Simulation summary

| Crystal | Space group | Case | observed | Theory | Remark | Calculated band-gap energy [eV] |
|---|---|---|---|---|---|---|
| strontium iron niobate | P21/c | (010) face, 8.3 Å film | bulk Sr2FeNbO6 (cubic double perovskite, Fm-3m): band gap = 2.06 eV | HISS | not the ground state | 3.52 |